Calculated properties

When a single Mg atom adsorbed at the B step edge (triangular microfacet) of Ir(111) is calculated with RPBE (remark: the same calculation in r2SCAN+rVV10 missed its lab check on barriers), the diffusion barrier for hops on the terrace above the step is 0.120 eV, the migration barrier along the step bottom, by hopping is 0.257 eV, the hopping barrier for interlayer transport down the step, measured from the upper-edge site is 0.355 eV and the E<sub>ES</sub> (hopping), descent saddle relative to terrace saddle is 0.280 eV.
We ran r2SCAN+rVV10 on a single Al adatom at a B-type step on Al(111) with Mg in every other edge site (remark: this method missed its lab check on barriers; the added element's arrangement is assumed) and found that its diffusion barrier for hops on the terrace above the step is 0.081 eV, its migration barrier along the step bottom, by hopping is 0.542 eV, its hopping barrier for interlayer transport down the step, measured from the upper-edge site is 0.788 eV, its E<sub>ES</sub> (hopping), descent saddle relative to terrace saddle is 0.747 eV, its step-descent barrier by exchange, from the upper step edge is 0.026 eV and its Schwoebel barrier for exchange at the step edge (descent saddle less terrace saddle) is -0.015 eV.